When In2AlGaP2Sb2 (Pm) is calculated with rev-vdW-DF2, the mixing energy relative to InGaPSb and InAlPSb in the Pm structure is 1.054 meV/atom.